With PBEsol, we obtain for Mg2Zn3Se3S2 in Cm a heat of formation of -0.94 eV per atom.

With LDA, we obtain for ZrAgPO₅ in #15 (remark: doubtful: it includes the strain energy of another functional's geometry) a heat of formation of -2.61 eV per atom.

Calculations on Ru₃Ir in #221 with PBEsol yield a heat of formation of 0.02 eV per atom.

Calculations on ordered InP₀.₄Sb₀.₆ in #119 with optB86b-vdW (remark: doubtful: it includes the strain energy of another functional's geometry) yield a heat of formation of -0.07 eV per atom.

With PBEsol, we obtain for AlZnTi₂ in #123 a heat of formation of -0.32 eV per atom.

With vdW-DF-cx, we obtain for PtVGe in #11 a heat of formation of -0.40 eV per atom.

With r2SCAN, we obtain for Nb₃Ti₃C₄Si₂ in #156 a heat of formation of -0.82 eV per atom.

Calculations on Al₃PAsSb in #20 with BEEF-vdW yield a heat of formation of -0.40 eV per atom.